First-principles data

| Formula | Symmetry | System | Theory | Site spin magnetisation (Voronoi-cell integration) [electrons] |
|---|---|---|---|---|
| β-silicon nitride | #176 | Mn replacing Si, charge 0, spin 3/2, about Cs symmetry, nucleus: Si with 4 N at 1.72 to 1.73 Å, 3.03 Å from the atom with the most spin | r2SCAN on HSE06 geometries | 0.009 |
| c-silicon | - | Se–vacancy pair, charge +1, spin 1/2, about Cs symmetry, nucleus: Si with 4 Si at 2.36 Å, 3.81 Å from the atom with the most spin | DD-PBE0 on HSE06 geometries | 0.036 |